{"formula": "ZnEt2 adsorbed on fluorinated MgO(111), with 13.1 bridging F per nm²", "case": "coverage 1.09 per nm², intact", "xc": "r2SCAN+rVV10", "minimum non-bonding separation of adsorbate H from surface Mg [Å]": 3.22}
{"formula": "amorphous-phase Zr2Al2O7", "case": "reaction Zr-O + H2 → Zr-H + H-O of one molecule with one Zr-O bond, lowest found in a search over such bonds", "xc": "r2SCAN+rVV10", "remark": "barely checked against measurements; a learned potential made the glass; probably about 0.2 eV too low, to judge by coupled cluster on molecules; the search is unsure in glasses with a metal", "saddle-point energy (isolated molecule + pristine glass taken as zero) [eV]": 1.02}
{"formula": "a-InGaO (In:Ga = 1:1)", "case": "O atom (neighbours Ga at 1.82 Å (which has 4 O), Ga at 1.86 Å (4 O), In at 2.15 Å (6 O)), defect-free, quenched sample 5, 1 eV broadening, energy scale calibrated to ZnO's measured peak", "xc": "r2SCAN with a full core hole", "remark": "such values missed their lab check; a learned potential made the glass", "O K-edge onset energy (σ = 0.25 Mb) [eV]": 532.46, "spectral centroid Ec of the oxygen K-edge absorption in the range 528 to 548 eV [eV]": 538.82, "photon energy of the 1st of 3 absorption maxima at the oxygen K edge [eV]": 534.3, "absorption peak position E_peak at the O K edge (peak 2 of 3) [eV]": 536.2, "energy of the 3rd of 3 absorption maxima at the oxygen K edge [eV]": 539.1}
{"formula": "the reaction CHCHCCHCHCHO* → CHCHCCHCHCO* + H* on Rh(100)", "xc": "harmonic transition-state theory on rev-vdW-DF2", "remark": "this method missed its lab check on barriers", "log10 of the rate constant of the forward reaction in s⁻¹ at 200 °C": 11.7, "log10 of the rate constant of the forward reaction in s⁻¹ at 300 °C": 12.0, "log10 of the rate constant of the forward reaction in s⁻¹ at 400 °C": 12.2, "lg(k_rev/s⁻¹) at 300 °C, site-normalised, unit coverages": 7.1}
{"formula": "elementary step Ir(1,5-cyclooctadiene)(cyclopentadienyl)* → Ir(cyclo[CCHCHCHCH])(1,5-cyclooctadiene)* + H* over Ir(100)", "case": "cod: 1,5-cyclooctadiene", "xc": "RPBE//rev-vdW-DF2", "ETS − EIS, with the adsorbed reactant as initial state [eV]": 0.42, "transition-state energy relative to the gas-phase reactant [eV]": 0.35}
{"formula": "HfZrO4", "sg": "P2_1", "case": "cobalt interstitial (Co_i), an ordered alloy", "xc": "HSE", "remark": "a lower state may be missing; this method missed its lab check on levels", "full width at half maximum of the emission band at room temperature for electron capture at charge +2 [eV]": 0.63}
{"formula": "heavily doped SiGe (F-43m) with 1.56% substitution of Ge by Be ([Be] = 3.7×10²⁰ cm⁻³)", "case": "ordered alloy, periodic array of neutral dopants, at the undoped r2SCAN lattice, no spin-orbit coupling", "xc": "LAK on r2SCAN geometries", "remark": "not checked against measurements", "change in energy with doping of the lowest level arising from valence band edge splitting [eV]": -0.512, "spectral weight of the lowest VBM-derived level [%]": 7, "energy of the second-lowest VBM-derived level in the doped crystal relative to the undoped VBM [eV]": 0.121, "spectral weight w of the second-lowest-lying state split from the VB edge [%]": 92}
{"formula": "Cu(acac)2* → Cu(acac)* + acac* on CH3CH(CH2)CH3-modified Al-terminated θ-CuAl2(001) (CH3CH(CH2)CH3 coverage 2.7 nm⁻²)", "case": "1.83 nm² cell, acac: acetylacetonate", "xc": "harmonic transition-state theory on optB88-vdW//rev-vdW-DF2", "remark": "the same calculation in rev-vdW-DF2 missed its lab check on clean surfaces' barriers; the surface itself rearranges; the layer rearranges into a higher form than its reference, and a lower one may exist; it may split as it lands; the search may have missed a lower arrangement of the layer; may be too fast, as any rise to the separated fragments isn't counted", "log10 of the rate constant of the forward reaction in s⁻¹ at 200 °C": 9.3, "log10 of the rate constant of the forward reaction in s⁻¹ at 300 °C": 9.9, "log10 of the rate constant of the forward reaction in s⁻¹ at 400 °C": 10.3}
{"formula": "Ce-doped cubic SrTiO3 (Pm-3m) with 6.25% of the Sr sites substituted (1.0×10²¹ cm⁻³)", "case": "periodic array of neutral dopants, at the undoped r2SCAN lattice, no spin-orbit coupling", "xc": "TASK on r2SCAN geometries", "remark": "not checked against measurements; forms that distort the whole host were lower", "mean energy of the lowest majority-spin Ce f level in the conduction band (above the valence band edge) [eV]": 3.25, "bottom of the lowest majority-spin Ce f level in the conduction band (above the valence band edge) [eV]": 3.24, "top of the lowest majority-spin Ce f level in the conduction band (above the valence band edge) [eV]": 3.25, "filling of the lowest majority-spin Ce f level in the conduction band [%]": 0.0, "share on Ce of the lowest majority-spin Ce f level in the conduction band [%]": 97}
{"formula": "a-GaZnO (Ga:Zn = 1:1)", "case": "O atom (bonded to 1 Ga and 2 Zn at 1.79 to 1.99 Å), defect-free, quenched sample 3", "xc": "LAK on r2SCAN geometries", "remark": "such values missed their lab check; a learned potential made the glass", "¹⁷O quadrupole coupling constant (C_Q) [MHz]": 3.37}
{"formula": "the transition state of the gas-phase silylation Ru(CH2CHCH2)2(cod) + Si2H6 → Ru(CH2CHCH2)(SiH3)(cod) + SiH3CH2CHCH2", "case": "singlet path; cod: 1,5-cyclooctadiene", "xc": "ωB97X-D3(BJ)", "Ru-C distance (breaking bond) [Å]": 2.19, "Mayer bond order of the scissile ruthenium–carbon bond": 1.14, "scissile Si–Si bond length [Å]": 3.65, "Mayer bond order for the silicon–silicon bond being cleaved": 0.02, "bond-forming Ru···Si distance [Å]": 2.38, "Mayer bond index for the forming Ru-Si bond": 0.91}
{"formula": "β-Ga2O3", "sg": "C2/m", "case": "In on Ga's site next to interstitial O, in its lowest form at each charge", "xc": "HSE", "remark": "not checked against measurements", "lowest eigenvalue of the elastic dipole tensor in charge state -2, with the Fermi level at the VBM (positive for lattice expansion) [eV]": 5.8, "intermediate principal double-force moment of the defect (elastic dipole, positive = expansive), charge -2, Fermi level at the top of the valence band [eV]": 22.9, "largest eigenvalue of the defect force-dipole tensor at charge -2, with the Fermi level at the valence band edge (positive when the defect expands the lattice) [eV]": 26.7}